CsRbPuO2Br4 (space group Cm) was studied in DFT-PBEsol (remark: doubtful: the cell and its end members may not have kept one structure), where its mixing enthalpy with respect to C2/m Cs2PuO2Br4 and C2/m Rb2PuO2Br4 equals 2.886 meV per atom.